Calculated properties

* amorphous Ge23Ga5Se72: r2SCAN+rVV10 (remark: a learned potential made the glass) electronic dielectric constant 6.13, static dielectric constant 8.71
* B27Fe73 glass: r2SCAN (remark: a learned potential made the glass) harmonic heat capacity (500 K) 0.531 J/(g K), harmonic heat capacity (600 K) 0.542 J/(g K)